Rh5Tb2P2 [P4/mmm] was studied in r²SCAN, where its D_calc equals 10.28 g/cm3, its energy relative to the most stable decomposition products equals 9 meV per atom and its total DOS at the Fermi energy equals 0.36 per eV per atom.

Cs4NiVO6 [P-1] was studied in r2SCAN+U, where its average volume per atom equals 24 Å³/atom.

SmSbOSe2 [Pnma] was studied in HSE06+D3, where its average volume per atom equals 22 Å³/atom.

Within HSEsol, Mg2Bi4NaO4F9 [Cmc21] is found to have a calculated minimum direct band gap of 4.42 eV, a D_calc of 7.39 g/cm3 and an energy relative to the most stable decomposition products of -2 meV per atom.

Cu2Y2O5 [Pnma] was studied in r2SCAN+U with independent particles and r2SCAN+U's gap, where its independent-particle electronic dielectric constant equals 4.90, its linear absorption coefficient at a wavelength of 589 nm equals 9.28 per μm and its theoretical maximum solar cell efficiency for a film 30 nm thick equals 10.9 %.

Within AMSET without the carriers' screening of phonons (r2SCAN's bands fitted to HSE06's, with spin-orbit coupling), TaCu2LiTe4 [P-42m] (temperature: 600, bands: hse06, carriers: holes, doping: 19) is found to have a S (AMSET, p = 10¹⁹ cm⁻³, T = 600 K) of 385 μV K⁻¹, a peak thermoelectric power factor (PF) for holes along the most favorable axis calculated with AMSET at 600 K of 24.9 μW/(cm K²) and an AMSET peak σS² along the most favorable axis divided by σS² along the least favorable axis at equal p-type doping and 600 K of 18.8.

Si16C15N [I-43m] was studied in r²SCAN, where its smallest principal value of ħω_p equals 3.07 eV, its intermediate principal plasma energy normalized to the largest equals 1, its solar absorptance α_s (flat surface) equals 72 %, its daylight transmittance at a film thickness of 10 nm equals 94 %, its −ε′/ε″ (633 nm) equals 0.00 and its reflectance R at λ = 633 nm equals 12 %.

Within r²SCAN, La2Si2O [Pmmn] is found to have a D_calc of 5.10 g/cm3, an energy relative to the most stable decomposition products of 73 meV per atom, a cohesive energy of 5.67 eV atom⁻¹ and a total DOS at the Fermi energy of 0.26 per eV per atom.

V2TiO7 [C2] was studied in r2SCAN+U, where its magnetic moment per atom equals 0.0 μ_B/atom.

YWN3 [C2/c] was studied in r²SCAN, where its average volume per atom equals 15 Å³/atom.

Within r²SCAN, Pb4Sn2TaAsO13 [Pmn21] is found to have an average volume per atom of 14 Å³/atom.

Within r²SCAN, the (21-31) surface of Rb6BaBi7O21 [R-3] is found to have a specific surface energy of 0.6 J/m^2.

Within r²SCAN, Cd4Sb4AsP3 [C2] is found to have a modulus of elasticity in shear of 21 GPa and an E-modulus of 54 GPa.

TaB2 [I41/amd] was studied in r²SCAN, where its magnetic moment per atom equals 0.0 μ_B/atom.

The (100) surface of Sr2Pd [Pnma] was studied in r²SCAN, where its WF equals 2.6 eV.

TlAg7Se [P4/nmm] was studied in linear response in r2SCAN, where its λ_ep (r2SCAN) equals 0.36.

Within r²SCAN, LiO2 [Cccm] is found to have an enthalpy of formation of -0.9 eV atom⁻¹.

Within r²SCAN, CrUC2 [Pnma] is found to have a maximum on-site magnetic moment of 1.49 μ_B, a μ_0M_s of 0.00 T, a magnitude of the spin polarisation of the Fermi-level density of states of 0.00 % and a min(E_non-FM) − E_FM of -56 meV per magnetic atom.

Mg2SeS [P-4m2] was studied in DD-r2SCANH with spin-orbit coupling, where its calculated E_gap equals 4.7 eV.

Within HSE06, NiK2H4 [I4/mmm] is found to have a calculated E_gap of 3.1 eV.

Within r2SCAN+U, NiZnO3 [R-3] (temperature: 300) is found to have a κ_L along c at 300 K (r2SCAN+U, phonon BTE) of 9.38 W/(m K).

Within the Bethe-Salpeter equation (on r2SCAN's bands, from G0W0's gap), Ca2InO(OH)3 [R3m] (gap: G0W0) is found to have a calculated first bright exciton energy (based on the G0W0 gap) of 2.37 eV.

Within PBEsol, AlY2LiB8 [Amm2] is found to have an average volume per atom of 10 Å³/atom.

Within r²SCAN, MgAu2Ga [P63/mmc] is found to have a modulus of elasticity in shear of 41 GPa and an E-modulus of 108 GPa.